Calculated properties

Ag<sub>2</sub>CuAl<sub>2</sub> (space group R3m), neutral copper vacancy, simulation box of 35 atoms
functional: HSE06
DOS within ~0.4 eV of E<sub>F</sub>: 0.266 states/eV per atom

TiMnGaC (space group P-6m2)
functional: HSE06
DOS within ~0.4 eV of E<sub>F</sub>: 0.284 states/eV per atom
spin polarization around the Fermi energy: -25.38 %
maximum site-projected spin moment: 3.645 Bohr magnetons